DFT results

Task: estimate the GGA-PBE result for Ag substituting for Mg (site 2 of 2) in Mg4ZnO5 in R-3m (1 in 16).
Answer: total spin moment per cell 1 μB and largest atomic spin magnetic moment 0.365 μB

Task: estimate the GGA-PBE result for an As dopant on a S site (As<sub>S</sub>) (site 1 of 4) in Ba<sub>2</sub>SnS<sub>4</sub> in #14 (on 1 of 16 sublattice sites).
Answer: total spin moment per cell 1 μB and largest atomic spin magnetic moment 0.321 μB

Task: estimate the GGA-PBEsol result for a neutral Zn vacancy (V<sub>Zn</sub>) in B4 ZnO (periodic cell with 36 atoms) (remark: doubtful: the moment doesn't fit the electron count, so bands are partly filled on this k-mesh).
Answer: total spin moment per cell 1.496 μB and largest atomic spin magnetic moment 0.171 μB

Task: estimate the MS2 result for a Cl dopant on an O site (Cl<sub>O</sub>) (site 1 of 4) in LaYTa<sub>2</sub>O<sub>8</sub> in #3 (12.5% Cl substitution).
Answer: total spin moment per cell 1 μB and largest atomic spin magnetic moment 0.627 μB

Q: What does LDA give for a neutral N vacancy (V<sub>N</sub>) (next to 2 Ge and 1 Si) in GeSiN<sub>2</sub>O in #8 (periodic cell with 30 atoms)?
A: The total spin moment per cell is 1 μB and the largest atomic spin magnetic moment is 0.119 μB.

Q: What does PBE+D3(BJ) give for a Te dopant on an I site (Te<sub>I</sub>) (site 1 of 3) in Pb<sub>2</sub>SnI<sub>6</sub> in #164 (on 1 of 24 sublattice sites)?
A: The total spin moment per cell is 1 μB and the largest atomic spin magnetic moment is 0.278 μB.

Q: What does WC give for a Te dopant on a Br site (Te<sub>Br</sub>) in a sheet of AuBr (25% Te substitution) (remark: doubtful: the cells may differ in a second way, such as a distortion that only some of them made, so their differences needn't come from the stated change)?
A: The total spin moment per cell is 0.001 μB and the largest atomic spin magnetic moment is 0.000 μB.

Task: estimate the optB88-vdW result for a neutral Zn antisite on the In site (Zn<sub>In</sub>) (5-fold site) in CdZn<sub>2</sub>In<sub>2</sub>O<sub>6</sub> in #160 (periodic cell with 44 atoms).
Answer: total spin moment per cell 0.996 μB and largest atomic spin magnetic moment 0.385 μB

Q: What does PBE+D3(BJ) give for a Se dopant on a Cl site (Se<sub>Cl</sub>) in alpha-MgCl<sub>2</sub> (3.12% Se doping, +2% biaxial strain in the (0001) plane)?
A: The total spin moment per cell is 0.998 μB and the largest atomic spin magnetic moment is 0.477 μB.

Task: estimate the LDA result for a Bi dopant on a Sn site (Bi<sub>Sn</sub>) in Sn<sub>2</sub>GeSiO<sub>8</sub> in #12 (on 1 of 6 sublattice sites) (remark: doubtful: the moment doesn't fit the electron count, so bands are partly filled on this k-mesh).
Answer: total spin moment per cell 0.626 μB and largest atomic spin magnetic moment 0.135 μB

Task: estimate the GGA-PBE result for a Bi dopant on a Ge site (Bi<sub>Ge</sub>) in Mg<sub>2</sub>TiGeO<sub>6</sub> in #146 (on 1 of 4 sublattice sites).
Answer: total spin moment per cell 0.998 μB and largest atomic spin magnetic moment 0.161 μB

Task: estimate the PBEsol+D3 result for a Zn dopant on an Al site (Zn<sub>Al</sub>) in wurtzite AlN (12.5% Zn substitution) (remark: doubtful: a missing or small moment may come from starting with too little spin, or none).
Answer: total spin moment per cell 0.000 μB and largest atomic spin magnetic moment 0.000 μB